NbMnCoIr (Pmmm) / r²SCAN+SOC / μ$_{orb}$ of Ir (spins ∥ b) 0.016 μ_B
BiInTe$_{2}$ (R3m), Mn$_{Bi}$, under the most favorable growth conditions for the defect / r²SCAN+rVV10 with HSE06 band edges (remark: further charges may be stable; The perfect crystal gains by a distortion that a defect or a carrier set off in another calculation, so it is probably unstable at 0 K, and these numbers are for the undistorted form) / formation energy at the VBM for charge state -1 -0.03 eV